Calculated properties

* rhombohedral lanthanum aluminum oxide, Ga-on-Al substitution: DD-RSH-CAM Ga–O nearest-neighbour bond length for charge 0 1.95 Å, Δr(Ga) from the lattice site, q = 0 0.00 Å